With r²SCAN+rVV10, we obtain for the band of the bend of OH bonded to Si (mixed with the Si-O stretch of OH bonded to Si; motion of the slab's own bonds; the higher in wavenumber of 2 such; 2 modes per cell) at the reacting site before the step O-SiMe3* + Sn(NMe2)4 → O-Sn(NMe2)3* + SiMe3(NMe2) (earlier: SiMe3(NMe2) binds at O-H and loses NMe2 as HNMe2) on OH-terminated α-cristobalite SiO₂(101) with 4.9 single Si-OH groups per nm² (cell area 1.6 nm²) (remark: such values missed their lab check in r2SCAN+rVV10) a lowest harmonic normal-mode frequency within the band of 973 cm⁻¹ and a position of the band's highest-lying mode in the harmonic approximation of 980 cm⁻¹.
Calculations on the band of the bend of SiH bonded to three Si (4 modes per cell) beside the reacting site before the step SiHCl3(g) → SiHCl2* + Cl* (at two bonded surface atoms (bare Ge and bare Ge)) on Si(110) covered with hydrogen except at the reacting site (cell area 1.3 nm²) with r²SCAN+rVV10 yield a lowest harmonic normal-mode frequency within the band of 614 cm⁻¹ and a position of the band's highest-lying mode in the harmonic approximation of 633 cm⁻¹.